Calculated properties

According to PBEsol + transition-state theory with r2SCAN vibrations, V_Ru–V_Al complex in tetragonal Ru₂Al₃ (space group I4/mmm) (remark: the same calculation in r2SCAN missed its lab check on diffusion in compounds; a lower path may exist; uses lower magnetic states in which it wasn't relaxed) has a base-10 logarithm of the c-axis defect diffusivity in cm²/s at 300 °C of -22.0.
According to r2SCAN+rVV10 on rescaled rev-vdW-DF2 geometries, a ferromagnetic Ni(111) slab with one C-for-Ni substitution 2.0 Å below the surface (relaxed C position: off-site) (remark: the same calculation in rev-vdW-DF2 missed its lab check on pure metals) has a substitutional defect formation energy E_f (μ_C from gas-phase CH₄ minus 2 H₂, μ_Ni from the ferromagnetic elemental solid) of 3.21 eV and an energy of segregation from the corresponding site 4.0 Å deep to this site (negative if favorable) of -0.42 eV.
According to r2SCAN+rVV10, polar orthorhombic (Pca21) ZrO2 with Sc on 6.25% of the cation sites and compensating vacancies on 1.56% of the O sites (clamped to the polar phase's (001) plane at +3% biaxial strain, in its own lowest orientation, one quasi-random Zr30Sc2O63 cell) has an effective CN of Sc of 5.9, an average first-shell bond length of Sc of 2.146 Å, an effective CN of Zr of 6.4, an average first-shell bond length of Zr of 2.151 Å, an effective CN of O of 3.3 and an average first-shell bond length of O of 2.151 Å.
At the HSE06 band edges on the r2SCAN+rVV10 line-up level, a shorted capacitor of tetragonal (P4mm) PbTiO3 (001) between Ir-ended IrAl(001) electrodes (16 cation planes thick, ending in TiO2 below and PbO above, CsCl-type IrAl strained to fit the film, abrupt single-domain model, polarized toward the top interface) (remark: this method missed its lab check; the electrode is strained by up to 8.3%) shows an electron injection barrier at the electrode from which the polarization points away of 1.25 eV, a φ_Bn at the interface where P points from the film into the electrode of 1.23 eV, a p-type SBH (polarization away from the interface) of 1.69 eV and a p-type SBH (polarization into the interface) of 1.71 eV.